DFT results

LaSeS [Cm] was studied in PBEsol, where its formation enthalpy equals -1.76 eV/atom.